First-principles data

Formula; Space group; Case; Method; Remark; Formation enthalpy change of the defect in charge state 0 with uniaxial loading along [100] to +1% strain, preferred orientation [meV]
HfSiO4; I41/amd; N_O–Si_Hf complex, most stable configuration of each charge state; hybrid DFT (HSE06); "the supercell may bias an open shell's anisotropy; a charge isn't stable at this strain; not checked against measurements"; 163